First-principles data

When the bismuth indium sulfide Bi2In2S [R-3m] is calculated with SevenNet-l3i5 (machine-learned potential) (remark: doubtful: it relaxed to a cell whose proportions differ from the given one's by over 8%), the stiffness matrix element C11 is 14.97 GPa, the stiffness matrix element C12 is 57.05 GPa, the stiffness matrix element C13 is 44.30 GPa, the stiffness matrix element C33 is 91.63 GPa and the stiffness matrix element C44 is -88.27 GPa.
When fluorite-type SrBr2 is calculated with PBEsol, the highest zone-center phonon frequency of the computed cell is 113.2 cm⁻¹.
When Ca3W2N6 [I4/mmm] (-2.4% biaxial strain in the (001) plane) is calculated with HSE06, the volume per atom is 13.1 Å³ per atom.
When Sn3S5Te [P31m] is calculated with r2SCAN+D3(BJ), the E_form is -0.50 eV/atom.
We ran r2SCAN on the copper silicide CuSi [Immm] (at a pressure of 2.5 GPa) (remark: without LO-TO splitting) and found that its highest-frequency Γ mode without LO–TO splitting is 434 cm⁻¹.
When A15 V3Ir (uniaxial [001] strain of +3%, laterally clamped) is calculated with r2SCAN, the D(E) averaged from about 0.2 eV below to about 0.2 eV above EF is 0.534 states/eV per atom, the E_strain is 17.24 meV/atom and the axial stress under uniaxial loading (tensile positive) is 13.15 GPa.
We ran r2SCAN-L on intermetallic Hf4AgCu [P4/mmm] and found that its D(E) averaged from about 0.2 eV below to about 0.2 eV above EF is 0.494 states/eV per atom.
When intermetallic VRh7 [Fm-3m] is calculated with rev-vdW-DF2, the E_form is -0.19 eV/atom.